Computed values

A surface Ir atom (bonded to H and 9 Ir; level with the adsorbate-free surface's top heavy atom; one of 2 alike) beside reacted PH3 (split into PH2 (on Ir) and H (on Ir)) on bare Ir(111) (coverage 0.98 per nm²) was studied in r2SCAN on r2SCAN+rVV10 geometries (remark: other products may be lower), where its Ir Bader charge (ground state) equals -0.04 e and its final-state partial charge on Ir from Bader analysis, including the charge of the core hole equals -0.19 e.